Calculated properties

At the PBEsol+D3 level, the (11-20) surface of GaAlPAs (space group P3m1) (3.9 Å film) shows a conduction band minimum below the vacuum level of 3.78 eV.
At the PBEsol level, a neutral missing arsenic atom in RbK2Cu3As2 (space group No. 166) (pure-element reservoirs, 32-atom supercell) shows a formation energy E_f of 3.04 eV.
According to r²SCAN+SOC, the (010) surface of Lu2Pt (space group Pnma) (9.2 Å film) has a N(E) within ~0.2 eV of EF of 0.809 states/eV per atom.
According to PBEsol, Mn8In (space group No. 139) has a theoretical density of 8.946 g/cm³, an average nearest-neighbor distance of 2.314 Å, a unit-cell edge length a of 7.607 Å, a length of lattice vector c of 3.556 Å and a mean Mn–neighbor distance (12 nearest neighbors) of 2.517 Å.
According to PBEsol, gallium on the zinc site (site 1 of 2) in MgZn4Te5 (space group No. 119) (1 in every 12 substituted) has a substitutional energy of 1.09 eV.
At the MACE-MPA-0 (machine-learned potential) level, a neutral missing hydrogen atom in CsB3H3 (space group No. 225) (pure-element reservoirs, 28-atom supercell) shows a formation energy E_f of 1.80 eV.
According to HISS, Co2AgAl3 (space group No. 123) has a volume of 12.9 Å3/atom.
According to LDA, the (110) facet of CoNiCu3Al5 (space group No. 99) (film thickness 6.2 Å) (remark: doubtful) has a N(E) within ~0.2 eV of EF of 0.443 states/eV per atom.
At the HISS+SOC level, a (001) thin film of WMoIrAg (~10 Å thick, indexed on the ordered crystal's axes) shows a N(E) within ~0.2 eV of EF of 0.699 states/eV per atom.
According to PBEsol, a neutral missing zinc atom (next to 6 Al, 4 Ti and 2 Zn) in Ti2Zn3Al3 (space group No. 47) (pure-element reservoirs, 32-atom supercell) has a formation energy E_f of 1.90 eV.
According to SevenNet-0 (machine-learned potential), MgZnSnO4 (space group Imma) has a Voigt–Reuss–Hill shear modulus of 48.80 GPa, a Hill-averaged Young's modulus of 130.6 GPa, a polycrystalline Poisson's ratio ν (Hill average) of 0.338, a speed of sound (longitudinal, polycrystalline) of 6.131 km/s, an aggregate shear-wave velocity VS of 3.033 km/s and a θD from elastic constants of 440.5 K.
According to r2SCAN, aluminum on the gallium site (site 1 of 3) in Ca4MgGa3 (space group No. 123) (1 in every 12 substituted) has a N(E) within ~0.4 eV of EF of 0.437 states/eV per atom.
At the PBEsol level, a (10-10) thin film of SrAl (~12 Å thick, outermost Al replaced by Zn) shows an average nearest-neighbor distance of 2.916 Å, a vertical height h between the lowest and highest atoms of 9.868 Å and a shortest interatomic distance between a substituted site and the remainder of the film of 2.398 Å.
At the r2SCAN level, a (110) thin film of GdAl (~8 Å thick, outermost Al replaced by Ga) shows a net spin moment of 3.90 μB per atom.
At the HSEsol level, Rh4CoNi5 (space group No. 12) shows a N(E) within ~0.2 eV of EF of 0.379 states/eV per atom, a spin polarization ratio near the Fermi energy of -29.05 % and a largest local spin magnetic moment μ_spin of 2.406 Bohr magnetons.
At the PBEsol level, a neutral Ti vacancy in Ti4P3 (space group I-43d) (28-atom cell, P-rich) shows a formation energy E_f of 0.14 eV.